Computed values

SiSbSe$_{3}$ (space group No. 148) by SevenNet-0+D3(BJ) (machine-learned potential) => isotropic shear modulus μ (Hill approximation) 11.98 GPa, VRH Young's modulus 30.91 GPa, elastic stiffness coefficient c$_{11}$ 57.56 GPa, elastic stiffness coefficient c$_{12}$ 23.33 GPa, elastic stiffness coefficient c$_{13}$ 11.74 GPa, elastic stiffness coefficient c$_{33}$ 29.39 GPa
Lu2Pd2PBiO2 (space group P4mm), on the lattice of La2Pd2PBiO2 by DFT (r2SCAN) => average nearest-neighbor distance 2.362 angstrom, mean bond length between the Lu site and its 4 nearest neighbours 2.279 angstrom
SrRh$_{3}$Sn$_{2}$ (space group No. 183) by PBEsol+DMFT => highest long-lived on-site d-electron moment in the paramagnetic (PM) phase 0.017 Bohr magnetons, largest instantaneous d-shell moment m$_{inst}$ 1.105 Bohr magnetons, mass enhancement factor 1.106
CaCoF$_{6}$ (space group No. 166), lattice fixed to that of BaCoF$_{6}$ by PET-OMat-S (machine-learned potential) => frequency of the lowest Γ-point optical mode (negative values denote imaginary frequencies) -122.8 cm-1
CsCaP (space group P4/nmm) by BEEF-vdW => CBM effective mass 0.58 m₀
Fe$_{6}$CoNi$_{3}$ (space group No. 38) by DFT-PBEsol => D$_{calc}$ 8.776 g/cm3, average nearest-neighbor distance 2.456 angstrom, a-axis lattice constant 3.479 angstrom, lattice parameter b 3.466 angstrom, cell parameter along the c axis 17.89 angstrom, Co–neighbour distance averaged over the 8 closest atoms 2.460 angstrom
ScIn$_{2}$AlN$_{4}$ (space group No. 166) by DFT (r2SCAN) => frequency of the lowest Γ-point optical mode (negative values denote imaginary frequencies) 95.42 cm-1, average lattice thermal conductivity at 300 K 6.372 W/m-K, lattice thermal conductivity κ$_{⊥}$ (normal to c) at 300 K 6.805 W/m-K, κ$_{L}$ along the c axis at 300 K 5.507 W/m-K, directionally averaged lattice thermal conductivity at 300 K without isotope scattering 6.376 W/m-K
CrNi$_{5}$ (space group No. 65) by hybrid DFT (HSE06) (remark: doubtful) => atomic volume 11.8 Å³ per atom
Ca$_{3}$Mg$_{2}$Al (space group No. 123) by DFT (r2SCAN) => atomic volume 29.2 Å³ per atom
WCoAl5 (space group P4/mmm) by DFT (r2SCAN) => atomic volume 14.8 Å³ per atom
Sr2Ru2NiIrAs4 (space group C222), -3.6% biaxial strain in the (010) plane by rev-vdW-DF2 => atomic volume 19.4 Å³ per atom
HoCo3B2 (space group P6/mmm), +1.5% uniaxial strain along [11-20] by DFT-PBEsol (remark: doubtful) => uniaxial stress (tension positive) 3.928 GPa
MgPd$_{5}$ (space group No. 65), 3 GPa by hybrid DFT (HSE06) => frequency of the lowest Γ-point optical mode (negative values denote imaginary frequencies) 116.8 cm-1
CsNaHgTe$_{2}$ (space group No. 119) by hybrid DFT (HSE06) => a-axis lattice constant 4.820 angstrom, cell parameter along the c axis 15.86 angstrom, D$_{calc}$ 5.511 g/cm3, average nearest-neighbor distance 3.192 angstrom
Ag$_{3}$AuInSn (space group No. 156) by r2SCAN+SOC => average DOS within approximately ±0.2 eV of the Fermi level 0.332 states/eV per atom
HfPd$_{2}$Mn (space group No. 139) by DFT (r2SCAN) => atomic volume 16.2 Å³ per atom